DFT results

## rhombohedral LiNbO3 (space group No. 161), initial space group Cc
r²SCAN results
energy difference ΔE with respect to the R-3c phase: -32.46 meV atom⁻¹